With DFT (r2SCAN), we obtain for the (101) face of tetragonal Ag1 Co1 Ti4 in P4/mmm, no. 123 (t_film = 11.3 Å) a surface formation energy of 2.25 J m⁻².

With GW (G0W0@r²SCAN), we obtain for neutral antisite P on the In sublattice (site 1 of 3) in monoclinic Al1 In1 P2 in Cm, no. 8 (cell size N_atoms = 36) (remark: doubtful) a calculated widest band gap in the vicinity of the Fermi level of 1.049 eV. Experiment gives Al0.5In0.5P (alloy, F-43m) a smallest direct gap of 2.61 eV (film, 6e+17 carriers per cm³, p-type cladding layer in laser structure, photoreflectance).

With PBEsol+DMFT, we obtain for the (11-20) face of hexagonal Cr2 Mo1 N4 V1 in P-6m2, no. 187 (t_film = 5.5 Å) a largest long-lived d-shell local moment in the paramagnetic state of 0.630 μB, a largest instantaneous d-shell magnetic moment of 2.038 μB and a mass enhancement m*/m of 1.453.

Calculations on a W-on-Bi substitution in rhombohedral Bi1 La3 O1 in R-3m, no. 166 (substitution level 1/7) with PET-MAD-S 1.6 (machine-learned potential) yield a ΔE_sub of 3.59 eV.

With MACE-MPA-0 (machine-learned potential), we obtain for the (010) face of monoclinic As1 Ni1 Ti2 in P21/m, no. 11 (t_film = 3.6 Å) a surface formation energy of 1.62 J m⁻².

With DFT-PBEsol, we obtain for a Cr-on-Co substitution in monoclinic Pb2CoTeO6 in C2/m, no. 12 (substitution level 1/4) a ΔE_sub of -2.26 eV.

With DFT (r2SCAN), we obtain for the (100) face of monoclinic Au1 Cl2 K1 in C2/m, no. 12 (t_film = 12.2 Å) a CBM depth below vacuum of 2.53 eV.

Calculations on an Al-on-Hg substitution in monoclinic Cd3 Hg1 S3 Se1 in Cm, no. 8 (substitution level 1/4) with optPBE-vdW yield a calculated widest band gap in the vicinity of the Fermi level of 0.422 eV and a calculated energy gap between occupied and unoccupied states of 0.000 eV.